Computed values

Crystal  Symmetry  Method  Volume [Å³/atom]
BaCaAu  P21/c, No. 14  DFT-r2SCAN  39.1
Rb2TaCl4F2  C2/m, No. 12  r²SCAN+rVV10  25.2
CoRh4Ge2  R-3m  DFT-r2SCAN  14.2
ordered Ba1.5Ca0.5Zn  P4/mmm, No. 123  DFT-r2SCAN  40.4
ZnSn(SO4)3  R3c  DFT-r2SCAN  13.7
CuNpO2(TeO3)2  P-1, No. 2  r²SCAN+rVV10  14.8
Ba3Ni4In4  I-43m, No. 217  DFT-r2SCAN  24.2
Y6BiSb3Se2  C2/m, No. 12  r²SCAN+rVV10  27.9